| compound | space group | theory | remark | mixing energy relative to SrTa2O6 and SrTa2S6 in the P-31m structure [meV/atom] |
|---|---|---|---|---|
| SrTa2S5O | Cm, monoclinic | DFT (PBEsol) | doubtful: the cell and its end members may not have kept one structure | -13.53 |
| SrTa2S4O2 | C2 | MACE-MPA-0 (machine-learned potential) | doubtful: the cell and its end members may not have kept one structure | 4.020 |
| SrTa2SO5 | Cm, monoclinic | DFT (PBEsol) | doubtful: the cell and its end members may not have kept one structure | 7.599 |